Calculated properties

[r2SCAN+rVV10] chalcostibite CuS₂Sb in Pnma, Ru-for-Cu substitution, 1 of 8 replaced (remark: doubtful: it includes the strain energy of another functional's geometry): energy of substitution = 1.86 eV
[HISS] ordered Zr₀.₈₇₅Ti₀.₁₂₅N in P4/mmm: average DOS within approximately ±0.4 eV of the Fermi level = 0.277 states/eV per atom
[PET-OMat-S (machine-learned potential)] AgMn₂Pd₆(100) slab in C2/m, 16.4 Å thick layer (remark: not the ground state): surface energy γ = 1.57 J/m²
[DFT (PBEsol)] C₄Nb₄TiW in P-1: average DOS within approximately ±0.4 eV of the Fermi level = 0.416 states/eV per atom
[BEEF-vdW] Nb₈Ni(100) slab in I4/mmm, 19.1 Å thick layer (remark: doubtful: it includes the strain energy of another functional's geometry): surface energy γ = 2.65 J/m²
[DFT (PBEsol)] Ga₂MnO₄(110) slab in C2/m, 14.3 Å thick layer (remark: not the ground state): maximum local spin moment = 4.245 μB
[BLYP] La₂O(110) slab in P4/mmm, 5.1 Å thick layer: calculated bandgap = 0.00 eV
[DFT (PBEsol)] CdFrI₃(001) slab in C2/m, 6.1 Å thick layer: electron affinity = 2.73 eV
[r2SCAN meta-GGA] Cs2NiCl5 in I4mm: lattice parameter along the a axis = 7.303 Å, length of lattice vector c = 9.964 Å
[DFT (PBEsol)] ordered Ga₂S₂Te₀.₅Se₀.₅ in Imm2: mean atomic volume = 25.1 A^3/atom
[MACE-MPA-0 (machine-learned potential)] Al₅As₇In₂ in R3m, Hg-for-In substitution (site 1 of 2), 1 of 6 replaced: energy of substitution = 0.94 eV
[r2SCAN meta-GGA] Cu₃Ni in P4/mmm, Li-for-Cu substitution (next to 8 Cu and 4 Ni), 1 of 24 replaced: energy of substitution = -0.01 eV
[r2SCAN+rVV10] CaMnSe₃Sr in Cmcm, I-for-Se substitution (6-fold site), 1 of 18 replaced (remark: not the ground state): calculated max. energy gap near E_F = 1.305 eV, calculated E_LUMO − E_HOMO = 0.090 eV
[HSE06 hybrid DFT] CoIr₃(11-20) slab in R-3m, 6.7 Å thick layer: calculated bandgap = 0.00 eV
[DFT (PBEsol)] Hf4C2SiGe in P-6m2, (11-20) surface, 6.5 Å film (remark: doubtful: the cell's symmetry or starting geometry may have kept it from a lower structure): surface energy γ = 2.42 J/m²
[AK13] Al₃BGaInP₆ in Cm: m_h* (harmonic average over directions) = 0.532 m₀